Computed values

compound & symmetry & case & method & remark & result \\
\hline
fluorite-type AmO$_2$ & - & P incorporated on the O sublattice, 1-in-16 replacement & LDA & doubtful & near-Fermi-level density of states (DOS, window half-width ≈ 0.4 eV) 0.982 states/eV per atom; spin polarisation of the electronic states near the Fermi level 98.53 % \\
WPt$_3$ (100) surface & Pmmn & film thickness 4.5 Å & HSE06 & - & work function Φ 5.47 eV \\
MnFe$_3$Co & - & (010)-oriented film, around 8 Å in thickness, indices relative to the ordered structure's axes & HISS & - & computed electronic band gap 0.00 eV \\
Ti$_2$Ag & I4/mmm & Pb incorporated on the Ag sublattice, 1-in-9 replacement & HSE06 & - & near-Fermi-level density of states (DOS, window half-width ≈ 0.4 eV) 0.492 states/eV per atom \\
NbRh & Pmma & - & GGA-PBEsol & - & near-Fermi-level density of states (DOS, window half-width ≈ 0.4 eV) 0.988 states/eV per atom \\
CsCdZn$_3$As$_3$ & Pmm2 & - & HSE06 & - & computed max. energy gap near E$_F$ 0.642 eV; computed ε(lowest unoccupied) − ε(highest occupied) 0.642 eV \\
MgCdZnTe$_3$ & Imm2 & - & r²SCAN & - & hole conductivity effective mass (directional harmonic mean) 0.312 m_e \\
SrRhZnIn & R3m & - & LDA & - & near-Fermi-level density of states (DOS, window half-width ≈ 0.4 eV) 0.547 states/eV per atom \\
Mg4Ag3In & P4/mmm & - & LDA & - & near-Fermi-level density of states (DOS, window half-width ≈ 0.4 eV) 0.262 states/eV per atom \\
BaSrBi2Cu2S6 & Amm2 & - & r²SCAN & - & mean bond length at the Sr site for 6-fold coordination 3.089 Å \\
NbV$_4$W$_5$ (110) surface & P4/mmm & film thickness 6.5 Å & GGA-PBEsol & doubtful & near-Fermi-level density of states (DOS, window half-width ≈ 0.2 eV) 1.079 states/eV per atom \\
TiMo3N4 & P3m1 & C substituting for N (site 1 of 8), 4.17% C & r²SCAN & - & cell length a 2.851 Å; unit-cell edge length c 22.52 Å; average distance from the impurity site to the 6 nearest atoms 2.170 Å; relative change in volume per atom 0.154 % \\
Mo4SSeTe6 & P1 & Nb substituting for Mo (site 2 of 4), 1 in 16 & rVV10 & doubtful: it relaxed to a cell whose proportions differ from the given one's by over 8% & computed max. energy gap near E$_F$ 0.242 eV; computed ε(lowest unoccupied) − ε(highest occupied) 0.000 eV \\
Cs$_2$KIrH$_6$ (110) surface & Fm$\bar{3}$m & film thickness 12.4 Å & MGGAC & - & computed electronic band gap 2.77 eV \\
SrFe$_2$PAs & I4mm & Pb incorporated on the As sublattice, 1-in-5 replacement & GGA-PBEsol & - & substitutional energy 2.52 eV \\
Ba2Cu6P3 & P-62m & - & SevenNet-0 (machine-learned potential) & - & formation energy per atom -0.48 eV atom⁻¹ \\
Pd$_9$CuZn$_2$ & P4/mmm & Ga incorporated on the Zn sublattice, 1-in-8 replacement & optB88-vdW & doubtful: it includes the strain energy of another functional's geometry & substitutional energy -0.39 eV \\
Ba$_5$Ga & P4/mmm & - & GGA-PBEsol & - & near-Fermi-level density of states (DOS, window half-width ≈ 0.2 eV) 1.459 states/eV per atom; modulus of rigidity (Hill average) 7.17 GPa; Hill Young's modulus E$_H$ 17.70 GPa; elastic modulus C$_{11}$ 29.45 GPa; elastic modulus C$_{12}$ 3.31 GPa; elastic modulus C$_{13}$ 5.87 GPa \\
UFeGa$_5$ & P4/mmm & - & vdW-DF2 & - & near-Fermi-level density of states (DOS, window half-width ≈ 0.4 eV) 0.933 states/eV per atom; spin polarisation of the electronic states near the Fermi level 19.80 %; largest local spin magnetic moment μ$_{spin}$ 1.417 Bohr magnetons \\
RuPt$_4$Pd (110) surface & P4/mmm & film thickness 5.8 Å & MS-B86bl & doubtful: it includes the strain energy of another functional's geometry & surface energy 2.26 J m-2 \\
RaAgPoF & P4/nmm & (100) surface, 7.0 Å film & PET-MAD-S 1.6 (machine-learned potential) & - & surface energy 0.51 J m-2 \\
MoI$_3$ & Pmmn & Te incorporated on the I sublattice (site 2 of 4), 1-in-24 replacement & r2SCAN+rVV10 & - & cell length a 6.513 Å; lattice parameter b 12.31 Å; unit-cell edge length c 7.133 Å; average distance from the impurity site to the 2 nearest atoms 2.665 Å; relative change in volume per atom -0.564 % \\
KBS$_2$ (11$\bar{2}$0) surface & R$\bar{3}$c & film thickness 7.8 Å & HSE06 & - & surface energy 0.22 J m-2 \\
delafossite YbAgO$_2$ & - & neutral O interstitial, pure-element reservoirs, 28-atom supercell & MACE-MPA-0 (machine-learned potential) & - & energy of formation -0.16 eV \\